| compound | space group | system | theory | remark | result |
|---|---|---|---|---|---|
| In<sub>3</sub>Ti<sub>5</sub> | Cmmm | - | HSE12s | - | DOS near E<sub>F</sub> (about ±0.2 eV) 0.794 states/eV per atom |
| CuSn | Cmcm | - | HSE12+SOC | - | DOS near E<sub>F</sub> (about ±0.2 eV) 0.267 states/eV per atom; mean magnitude of the group velocity on the Fermi surface 12.89 10⁵ m/s |
| Au<sub>3</sub>Ru | Cmmm | on the lattice of RuRh3 | vdW-DF2 | - | DOS near E<sub>F</sub> (about ±0.2 eV) 0.862 states/eV per atom; mean magnitude of the group velocity on the Fermi surface 3.550 10⁵ m/s |
| AuCuDy<sub>2</sub> | Fm-3m | - | optPBE-vdW | - | DOS near E<sub>F</sub> (about ±0.2 eV) 4.500 states/eV per atom; mean magnitude of the group velocity on the Fermi surface 0.878 10⁵ m/s; spin polarisation near the Fermi level -86.23 %; largest local magnetic moment (spin contribution) 4.523 μ_B |
| In<sub>2</sub>Cu<sub>3</sub>Ni | P-3m1 | - | HSE06 | - | DOS near E<sub>F</sub> (about ±0.2 eV) 0.261 states/eV per atom |
| NaO3 | P21 | +1% uniaxial strain along [001] | OFR2 | - | DOS near E<sub>F</sub> (about ±0.2 eV) 1.145 states/eV per atom |
| Sn<sub>4</sub>AuAg | P4/mmm | - | rVV10 | - | DOS near E<sub>F</sub> (about ±0.2 eV) 0.615 states/eV per atom |
| PtScMg | Cmcm | -3% biaxial strain in the (001) plane | r2SCAN+SOC | - | DOS near E<sub>F</sub> (about ±0.2 eV) 0.558 states/eV per atom; energy relative to the unstrained structure 19.36 meV per atom; avg. in-plane stress (+ = tension) -5.586 GPa |
| TiZr2Al | I4/mmm | - | PBEsol | - | DOS near E<sub>F</sub> (about ±0.2 eV) 0.981 states/eV per atom; mean magnitude of the group velocity on the Fermi surface 2.900 10⁵ m/s; arithmetic mean of the Voigt and Reuss shear moduli 55.22 GPa; Hill Young's modulus E<sub>H</sub> 141.6 GPa; elastic stiffness c11 157.4 GPa; elastic stiffness c12 91.61 GPa |
| Ba2Ni2In | R-3m | at 1 GPa | LDA | - | DOS near E<sub>F</sub> (about ±0.2 eV) 0.778 states/eV per atom |
| Ir<sub>3</sub>MoTi<sub>4</sub> | I4/mmm | - | HSE06 | - | DOS near E<sub>F</sub> (about ±0.2 eV) 0.419 states/eV per atom |
| LiPd<sub>2</sub>Pt | P4/mmm | - | HSE06 | - | DOS near E<sub>F</sub> (about ±0.2 eV) 0.602 states/eV per atom; mean magnitude of the group velocity on the Fermi surface 4.598 10⁵ m/s; arithmetic mean of the Voigt and Reuss shear moduli 48.87 GPa; Hill Young's modulus E<sub>H</sub> 131.8 GPa; elastic stiffness c11 190.2 GPa; elastic stiffness c12 93.89 GPa |
| SnYMg<sub>2</sub>N | P4/mmm | - | r2SCAN | - | DOS near E<sub>F</sub> (about ±0.2 eV) 0.074 states/eV per atom; arithmetic mean of the Voigt and Reuss shear moduli 69.60 GPa; Hill Young's modulus E<sub>H</sub> 165.6 GPa; elastic stiffness c11 147.9 GPa; elastic stiffness c12 70.54 GPa; elastic stiffness c13 39.04 GPa |
| Ti2TaIr | P42/mmc | - | PBEsol | - | DOS near E<sub>F</sub> (about ±0.2 eV) 1.033 states/eV per atom; arithmetic mean of the Voigt and Reuss shear moduli 68.28 GPa; Hill Young's modulus E<sub>H</sub> 184.7 GPa; elastic stiffness c11 327.7 GPa; elastic stiffness c12 148.8 GPa; elastic stiffness c13 138.6 GPa |
| La2MnCoSi6 | Amm2 | -0.75% biaxial strain in the (001) plane | LDA | - | DOS near E<sub>F</sub> (about ±0.2 eV) 0.434 states/eV per atom |
| TaSi<sub>3</sub>Ge<sub>4</sub> | Pm | - | HSE06 | doubtful: a missing or small moment may come from starting with too little spin, or none | DOS near E<sub>F</sub> (about ±0.2 eV) 0.458 states/eV per atom |